Computed values

The reaction O-H* + SiMe3(OMe) → O-SiMe2(OMe)* + CH4 (first ligand exchange) on amorphous SiO2 with 4.1 OH per nm² (1.45 nm² cell) was studied in ωB97M-V//r2SCAN+rVV10 with a CCSD(T) cluster correction (remark: r2SCAN+rVV10 missed its lab check on barriers; a higher saddle may lie on the way; one patch of a glass that a learned potential made; the reference surface relaxed to a lower form), where its forward reaction barrier from the adsorbed state equals 2.09 eV, its transition-state energy relative to the separated reactants equals 1.04 eV, its reverse activation energy from the adsorbed products equals 3.00 eV and its E<sub>a</sub>,overall incl. desorption (largest energy increase from any state to a later one) equals 2.09 eV.
The reaction Ge2H6(g) → GeH3* + GeH3* (dissociative adsorption; the two halves go to facing atoms of two dimer rows) at whichever two nearby dimer atoms give the lowest path (bare Si and bare Si) on clean Si(001)-2×1 (2.36 nm² cell) was studied in RPBE//r2SCAN+rVV10 (remark: r2SCAN+rVV10 missed its lab check on barriers; a state with two lone dangling bonds may have a lower, spin-polarized form), where its forward reaction barrier from the adsorbed state equals 0.73 eV, its transition-state energy relative to the separated reactants equals 0.79 eV, its energy barrier of the reverse step equals 2.02 eV and its maximum uphill energy along the reaction pathway, from any state to any later one equals 0.79 eV.
Within optB88-vdW//r2SCAN+rVV10, the reaction [C2H3O2]* + Hf(NEtMe)4 → NEtMe* + [C2H3O2]Hf(NEtMe)3 (Hf(NEtMe)4 = tetrakis(ethylmethylamido)hafnium) at a full inhibitor layer of acetic acid (bound by AcOH + NH2* → C2H3O2* + NH3; 4.3 per nm²), less one molecule per cell, on non-crystalline Si<sub>3</sub>N<sub>4</sub> with 4.3 surface NH<sub>2</sub> and 4.3 surface NH per square nanometer (supercell area of 1.16 nm²) (remark: not checked against measurements; crowded by its periodic images; from a constrained structure, not a true saddle; its edge-sharing tetrahedra may be unusually reactive; one patch of a glass that a learned potential made; the slab has a lower form) is found to have a transition-state energy relative to the adsorbed state of 2.09 eV.
The reaction SiH4(g) → SiH3* + H* (dissociative adsorption) at the two atoms of one dimer (bare Ge and bare Ge) on clean silicon (001) surface with a 2×1 reconstruction (surface supercell of 2.36 nm²) was studied in rev-vdW-DF2//r2SCAN+rVV10 (remark: r2SCAN+rVV10 missed its lab check on barriers), where its forward reaction barrier from the adsorbed state equals 0.67 eV, its transition-state energy relative to the separated reactants equals 0.31 eV, its energy barrier of the reverse step equals 1.62 eV and its maximum uphill energy along the reaction pathway, from any state to any later one equals 0.67 eV.